DFT results

Calculations on GaN with a Ge0.6Mg0.4O1.6 overlayer with r2SCAN (remark: a learned potential made the glass) yield a gate insulator density ρ_ins of 3.734 g cm⁻³ and an optical dielectric constant of the insulator of 2.786.
With r2SCAN with HSE06 band edges, we obtain for Er5Si3 on Si(001), with segregated Y (remark: this method failed its lab check; 4f levels left out) an n-SBH of 0.21 eV and a p-SBH of 0.91 eV.